{"formula": "MoIrGe2", "sg": "P21", "xc": "LDA", "theoretical band gap [eV]": 0.00}
{"formula": "In2B4N3P3", "sg": "Amm2, orthorhombic", "xc": "PBE+D3(BJ)", "volume [Å³ per atom]": 15.1}
{"formula": "CrMoCN", "sg": "P3m1, trigonal", "case": "+1% equibiaxial strain in (0001)", "xc": "PBEsol", "density of states at the Fermi level [states/eV per atom]": 0.736, "mean Fermi velocity [10⁵ m/s]": 2.198, "spin polarisation near the Fermi level [%]": 47.65, "largest spin moment on one atom [μB]": 0.758, "energy relative to the unstrained cell [meV/atom]": 1.307, "mean in-plane stress, positive in tension [GPa]": 1.804}
{"formula": "hafnium titanium sulfide (Hf2TiS6)", "case": "two-dimensional (2D) nanosheet, in-plane εxx = εyy = +0.5%", "xc": "PBEsol", "energy relative to the unstrained cell [meV/atom]": 0.373, "mean in-plane stress, positive in tension [N/m]": 0.486}
{"formula": "Cs4Si3Se3", "sg": "Fmm2", "xc": "AM05", "remark": "doubtful: it includes the strain energy of another functional's geometry", "energy of formation [eV per atom]": -0.48}
{"formula": "BaSrHfTiO6", "sg": "F-43m, cubic", "case": "10 GPa", "xc": "PBE", "theoretical band gap [eV]": 2.61}
{"formula": "monoclinic Ba2BiTaO6", "case": "+1% equibiaxial strain in (001)", "xc": "PBEsol", "volume [Å³ per atom]": 15.7}
{"formula": "zinc-blende BP", "xc": "HSE06", "theoretical band gap [eV]": 1.98, "experiment": "band gap 2.0 eV (adamantine, 300 K)"}